{"formula": "amorphous indium-zinc oxide (1:5 In:Zn)", "case": "O atom (bonded to 2 In and 2 Zn; 3.24 Å from the defect) at an O vacancy (charge +2; the missing O was bonded to 1 In and 3 Zn; nearest metals Zn at 2.0 Å, Zn at 2.2 Å, Zn at 2.5 Å, In at 2.6 Å and In at 3.3 Å)", "xc": "r2SCAN meta-GGA", "remark": "not checked against measurements; a learned potential made the glass; without the cell's charged background, about 0.2 eV higher per unit of positive charge; with the core hole its sign may differ", "O 1s binding energy shift in the initial-state approximation, relative to the O mean in the pristine film [eV]": 0.19, "initial-state O 1s core-level binding energy shift relative to the same atom in the defect-free structure [eV]": 0.15}
{"formula": "wurtzite GaN", "case": "F at the N position complexed with Li at the Ga position, charge 0, Cs symmetry, local vibrational mode: the highest of 6, mostly of atoms other than the defect's Li and F", "xc": "HSE06 at r²SCAN's lattice", "remark": "may lie within the host's longitudinal optical band", "ω_harm (72-site cell, 1 k-point) [cm^-1]": 771}
{"formula": "4H-SiC", "case": "B at the C position complexed with a C vacancy defect, on the quasi-cubic site of C and the quasi-cubic site of C, net spin 0 μB at charge +1 and 1 μB at charge 0", "xc": "r2SCAN meta-GGA", "remark": "from an extrapolated curve; such barriers missed their lab check, and real ones can be far lower", "classical electron-capture energy barrier from the crossing of the configuration-coordinate curves, initial charge +1 [eV]": 0.19}
{"formula": "TiN(111) with a complete NH monolayer at the would-be N positions", "case": "Cl atom (bonded to B; accepting 2 H bonds from N; one of 3 alike) of intact adsorbed BCl3, coverage 1.08 per nm²", "xc": "PBEsol ΔSCF on r²SCAN+rVV10 geometries", "remark": "not checked against measurements; an idealized termination", "ΔBE(Cl 2p3/2) vs. Cl bonded to B in BCl3(g) (adsorbate-free surface work function Φ added) [eV]": -5.21}
{"formula": "single Co adatom on Al(111) with Bi in a quarter of its top layer", "xc": "transition-state theory on PBEsol", "remark": "not checked against measurements; the adatom is metastable, as it's lower once it enters or rearranges the surface; the adatom is partly embedded, or the surface buckles under it; the added element's arrangement is assumed; the prefactor is assumed, and may be tenfold off", "adatom hop rate per path along the easy diffusion direction at 25 °C [s⁻¹]": 640, "adatom hop rate per path along the easy diffusion direction at 100 °C [s⁻¹]": 81000, "adatom hop rate per path along the easy diffusion direction at 250 °C [s⁻¹]": 2.2e+07, "adatom hop rate per path along the easy diffusion direction at 400 °C [s⁻¹]": 5.3e+08}
{"formula": "RuCp2/Ru(10-10) (clean surface)", "case": "coverage 1.09 per nm², intact", "xc": "rev-vdW-DF2", "remark": "at best metastable, as a reacted form is lower in r2SCAN+rVV10", "length of the shortest adsorbate-to-surface C-Ru bond [Å]": 2.36}
{"formula": "Ga DB backed by three N atoms near the interface of SiO2 with the polar faces of Al0.25Ga0.75N", "case": "0.6 Å into the Al0.25Ga0.75N from interface 1, the metal face, (0001), of Al0.25Ga0.75N against SiO2, total charge 0, reaction: among the atoms of Ga• + H2O, a step that breaks Ga-O and O-H and forms Al-O, Ga-H, Ga-O and Ga-O", "xc": "LC-ωPBE", "remark": "one path at one site in one model; an end point may not be fully relaxed; may include a change elsewhere in the stack; the end is hardly a minimum; the reactants have a lower arrangement; the products have a lower arrangement; not checked against measurements", "reaction energy, ΔE [eV]": 1.94}
{"formula": "zircon-type HfSiO4", "case": "Sc at the Hf position, net spin 2 μB at charge +1 and 1 μB at charge 0", "xc": "HISS", "remark": "the same atoms are lower as another defect; a real capture probably passes through an excited state; such barriers missed their lab check, and real ones can be far lower", "classical barrier for hole capture at charge state 0 (configuration-coordinate diagram) [eV]": 0.11}
{"formula": "initially bare Ta(110), after adsorbing 9.8 Cl per nm²", "case": "0.92 nm² cell", "xc": "r²SCAN+rVV10", "remark": "from a provisional projection", "mean ICOHP per Cl–Ta bond, added Cl with 3 Ta neighbours [eV]": -2.42, "ICOBI-derived mean bond order of Cl–Ta bonds formed by added Cl having 3 Ta in the first coordination shell": 0.32}
{"formula": "freestanding Hf0.5Zr0.5O2 membrane with (100) faces and 6 cation layers, derived from the polar oIII polymorph (Pca2_1)", "case": "polar axis c, Hf and Zr in alternate planes, 1×2 cell, bare, doped with 1 Y for Hf and 1 interstitial H per 51 Å² cell, dopants in the second cation layer at the face with the lower vacuum level before doping", "xc": "r²SCAN+rVV10", "remark": "not checked against measurements; includes a move of the H to the surface; the k-mesh can miss a band edge", "surface ionization energy, face with the higher undoped-film vacuum level [eV]": 7.59, "ionisation energy at the face with the lower vacuum level before doping [eV]": 5.90, "electron affinity on the side that had the higher vacuum level in the undoped film [eV]": 4.25, "electron affinity at the face with the lower vacuum level before doping [eV]": 2.56, "theoretical electronic band gap (counting any surface states) [eV]": 3.3}
{"formula": "amorphous indium zinc oxide (In:Zn = 1:3 in atomic ratio) with interstitial hydrogen", "case": "mean over sites", "xc": "HSE06 + transition-state theory with r²SCAN prefactors", "remark": "a learned potential made the glass; not checked against measurements; in r2SCAN it would probably ionise first at some sites; a larger cell would probably lower r2SCAN's barrier at some sites", "log10 k_hop(100 °C) in s⁻¹, minimum-Ea H migration between metal cations, defect charge -1": 4.1}
{"formula": "initially bare Nb(110), after adsorbing 19.6 O per nm²", "case": "reaction O(g) → O(surface), 0.92 nm² cell", "xc": "RPBE//r²SCAN+rVV10", "remark": "r2SCAN+rVV10 missed its lab check; a rebuilt layer, which a real surface needn't reach", "coverage-averaged reaction energy, 0 → this coverage [eV]": -6.88}
{"formula": "amorphous SiO2 with 1.4 free OH per nm²", "case": "etch step (*O)2SiF2 + HF(g) + H2O(g) → (*O)SiF3 + *OH + H2O(g) (HF breaking the Si-O back bond, with H2O as the proton's relay; once the site has reacted with 1 HF), at the Si that starts bonded to F at 1.58, F at 1.58, O at 1.59 and O at 1.60 Å, whose 1.60 Å bond breaks, 1.45 nm² cell", "xc": "HSE06-D3(BJ)//r²SCAN+rVV10 with a ωB97M-V cluster correction", "remark": "r2SCAN+rVV10 missed its lab check on barriers; a higher saddle may lie on the way; one patch of a glass that a learned potential made; one site of one small amorphous model; the saddle covers only a later part of the step; the saddle may be that of another motion; the surface is metastable, as it has a lower form", "activation energy from the adsorbed state [eV]": 0.40, "TS energy relative to isolated reactants [eV]": -0.70}
{"formula": "ZrO2", "sg": "P42/nmc, tetragonal", "case": "Cd at the Zr position", "xc": "G0W0 from r²SCAN + r²SCAN relaxation energies", "remark": "the host's gap may be too narrow; the carriers probably lie mostly on the host's atoms; not converged with the cell's size; not checked against measurements", "(0/2-) thermodynamic transition level above the valence band edge [eV]": 1.50}
{"formula": "anatase TiO2", "sg": "I41/amd, tetragonal", "case": "Al at the Ti position, net spin 1 μB at charge 0 and 0 μB at charge -1", "xc": "HISS + one-dimensional multiphonon theory with HSE06 coupling", "remark": "the same atoms are lower as another defect; the carrier changes its orbital on the way; other routes probably dominate; such values missed their lab check badly, and real capture can be far faster", "direct multiphonon-emission cross section for conduction-band electron capture at 300 K, q = 0 [cm²]": 6.9e-21}
{"formula": "initial complex formed between RuH2(PF3)3 and SiH2Cl2 in the gas phase before the oxidative-addition step that yields RuH3(SiHCl2)(PF3)3", "case": "singlet", "xc": "ωB97M-V//ωB97X-D3(BJ)", "remark": "not checked against measurements", "ΔH_298 with respect to the isolated reactants [kJ/mol]": -76.3}
{"formula": "amorphous As2Se3 network", "case": "reaction Se-Se + H2 → Se-H + H-Se of one molecule with one Se-Se bond, at one 2.36 Å bond picked as typical, with the attacked Se bonded to 1 Se and 1 As, and the leaving Se to 1 Se and 1 As at an angle of 108° to the bond", "xc": "PBE0-D3(BJ) on r²SCAN+rVV10 geometries", "remark": "barely checked against measurements; a learned potential made the glass; other bonds change too; probably about 0.2 eV too low, to judge by coupled cluster on molecules", "ΔE‡ (relative to the separated gas molecule and glass) [eV]": 1.49, "activation barrier ΔE‡ referenced to the molecule's most stable precursor state at the bond [eV]": 1.11}
{"formula": "tetragonal SrTiO3", "case": "Mg at the Ti position, net spin 0 μB at charge 0 and 1 μB at charge -1, in a metastable form at charge -1", "xc": "HSE06 hybrid DFT", "remark": "one charge is never the lowest (negative U); one vibration describes it poorly; depends on the cell's size; may include a distortion of the host itself; from an extrapolated curve; such barriers missed their lab check, and real ones can be far lower", "classical electron-capture energy barrier from the crossing of the configuration-coordinate curves, initial charge 0 [eV]": 0.29, "Marcus electron-capture barrier, q = 0 [eV]": 0.20, "classical barrier for hole capture at charge state -1 (configuration-coordinate diagram) [eV]": 0.57, "non-radiative hole-capture barrier by Marcus theory, starting from charge state -1 [eV]": 0.58}
{"formula": "cleavage of the Sn–O bond by aqueous HF2⁻ in the Sn(OH)3-OSn(OH)3 cluster model of SnO2", "case": "4 further explicit waters, etchant at 1 mol/L, an alternative to the lowest path found, a path on which the metal first binds the new group", "xc": "ωB97M-V/C-PCM//B3LYP-D4", "remark": "this method missed its lab check; the metal has fewer neighbors than in many solids, so may react far more easily than its film; the metal may hold too few waters; ωB97M-V's barriers on metals are below measured ones; forms with a further bridge, which can be much lower, were left out", "Gibbs energy of activation at 25 °C taken as the largest increase from the reactants or any preceding minimum [kJ/mol]": 65.4}
{"formula": "wurtzite ZnO", "sg": "P63mc", "case": "As on Zn's site, net spin 1 μB at charge +2 and 0 μB at charge +1", "xc": "HISS", "remark": "one charge is never the lowest (negative U); this method missed its lab check", "(2+/+) thermodynamic transition level above the valence band edge [eV]": 1.63, "(2+/+) thermodynamic transition level below the conduction band edge [eV]": 1.83}
{"formula": "clean Mo(110)", "case": "band of the symmetric Ru-C stretch of CH bonded to two C and Ru (mixed with the symmetric Mo-Ru stretch of Ru bonded to five C and four Mo; one mode per cell) at the reacting site after the step RuCp2 → Ru(C5H5)* + C5H5*, 1.1 nm² cell", "xc": "rev-vdW-DF2", "remark": "not checked against measurements; the product may have lower forms", "infrared intensity per cell for polarization perpendicular to the surface [km/mol]": 0.1}
{"formula": "Y- and Ta-codoped o-Hf0.5Zr0.5O2 (Pca2₁), Y at 6.25% and Ta at 6.25% of the cation sublattice", "case": "(001) film at -2% biaxial strain, one quasi-random Hf14Zr14Y2Ta2O64 cell, uniform polarization reversal with the polar and spacer layers swapping roles", "xc": "DFT (PBEsol)", "remark": "not checked against measurements", "polarization reversal barrier [meV per formula unit]": 52.1, "total energy change on polarization reversal with the dopant configuration frozen [meV per formula unit]": -2.3, "spontaneous polarization Ps (half the switched charge along c) [μC/cm²]": 59.8}
{"formula": "Ni interstitial in a-MgAl2O4", "case": "charge +1, mean over cells", "xc": "PBEsol on r²SCAN geometries", "remark": "not checked against measurements; a learned potential made the glass", "migration barrier over 10 Å from the lowest-energy site [eV]": 1.66}
{"formula": "Si(110), with one H on each top Si atom, then modified (added H: 6.4 per nm²)", "case": "recoil ejection of SiH3 from the surface, kick along the outward normal to the group SiH3 as a whole, which has 1 Si-Si bond to the surface and whose Si lies 1.36 Å below the highest atom, 1.25 nm² cell at 0 K, one trajectory after a recoil of 5.11 eV", "xc": "r²SCAN molecular dynamics", "instantaneous restoring force experienced by the SiH3 moiety at time 9.19 fs [eV/Å]": 1.71, "instantaneous restoring force experienced by the SiH3 moiety at time 19.71 fs [eV/Å]": 2.01, "instantaneous restoring force experienced by the SiH3 moiety at time 31.65 fs [eV/Å]": 1.84, "instantaneous restoring force experienced by the SiH3 moiety at time 44.49 fs [eV/Å]": 1.64, "instantaneous restoring force experienced by the SiH3 moiety at time 62.03 fs [eV/Å]": 0.97, "instantaneous restoring force experienced by the SiH3 moiety at time 84.03 fs [eV/Å]": 0.55}
{"formula": "cluster of 5 Pd atoms on the bare NiAl(110) surface", "case": "lowest form found, unreacted with the surface", "xc": "r²SCAN+rVV10", "remark": "this method missed its lab check; a larger cell may hold a lower, longer shape", "detachment energy of one atom to an isolated adatom [eV]": 0.33}
{"formula": "wurtzite AlN", "case": "Na at the Al position, charge -1, spin 1/2, about Cs symmetry, nucleus: Al with 4 N at 1.81 to 1.91 Å, 5.12 Å from the atom with the most spin, mean of 2 alike", "xc": "PBEsol on HSE06 geometries", "e²qQ/h of ²⁷Al [MHz]": -6.87, "atomic spin population (Voronoi partitioning) [electrons]": 0.002}
{"formula": "zinc-blende InP", "case": "Mg at the In position complexed with N at the P position, charge -1, C3v symmetry, local vibrational mode: the highest of 4, mainly a stretch of Mg-N", "xc": "r2SCAN meta-GGA", "harmonic frequency ω [cm^-1]": 456, "ω_harm (64-site cell, 1 k-point) [cm^-1]": 460, "harmonic vibrational frequency with the defect's ¹⁴N replaced by ¹⁵N [cm^-1]": 443, "ω_harm (²⁶Mg substituted for ²⁴Mg at the defect Mg) [cm^-1]": 453}
{"formula": "Ge(100)-(2×1), with one Cl on each dimer atom", "case": "etch step (*Ge)2GeCl2 + H2O(g) → (*Ge)GeCl2(OH) + *GeH (H2O breaking the Ge-Ge back bond; once the site has reacted with 1 Cl2), 1.28 nm² cell", "xc": "r²SCAN+rVV10", "remark": "includes the strain of a crowded layer", "new Ge-O bond length in the product [Å]": 1.78, "new Ge-H bond length in the product [Å]": 1.53}
{"formula": "cleavage of the Sc–O bond by aqueous HF2⁻ in the Sc(OH)F(H2O)-OSc(OH)2(H2O) cluster model of Sc2O3", "case": "3 further explicit waters, etchant at 1 mol/L, an alternative to the lowest path found, a path on which the metal first binds the new group", "xc": "ωB97M-V/C-PCM//B3LYP-D4", "remark": "this method missed its lab check; the metal has fewer neighbors than in many solids, so may react far more easily than its film; the metal may hold too few waters; ωB97M-V's barriers on metals are below measured ones; forms with a further bridge, which can be much lower, were left out", "Gibbs energy of activation at 25 °C taken as the largest increase from the reactants or any preceding minimum [kJ/mol]": 62.6}
{"formula": "hexagonal La2O3", "sg": "P-3m1", "case": "N on O's site next to interstitial H, charge +1, spin 1/2, on the O site with 6 La at a mean 2.73 Å, about C1 symmetry, nucleus: La with 6 O at 2.30 to 2.78 Å and 1 N at 2.78 Å, 2.78 Å from the atom with the most spin", "xc": "PBEsol on HSE06 geometries", "remark": "this charge is never the stable one; another electronic state than HSE06's", "atomic spin population (Voronoi partitioning) [electrons]": -0.002}
{"formula": "the transition state of the gas-phase ligand exchange VCl4 + SiH(CH3)3 → VHCl3 + SiCl(CH3)3", "case": "doublet path", "xc": "ωB97X-D3(BJ)", "length of the breaking V–Cl bond [Å]": 2.33, "breaking-bond V-Cl MBO": 0.76, "length of the breaking Si–H bond [Å]": 1.76, "breaking-bond Si-H MBO": 0.30, "length of the forming V–H bond [Å]": 1.64, "Mayer bond order (MBO) of the V–H bond being formed": 0.62}
{"formula": "HfO2", "sg": "Pca21, orthorhombic", "case": "native O interstitial, net spin 0 μB at charge +2 and 1 μB at charge +1, in a metastable form at charge +2", "xc": "HISS", "remark": "a lower electronic state was found; one charge is never the lowest (negative U); such values missed their lab check", "vertical emission energy for recombination of a conduction band electron with the defect in charge state +2 [eV]": 1.17, "vertical hole photoionization energy of the defect in charge state +2 [eV]": 5.80}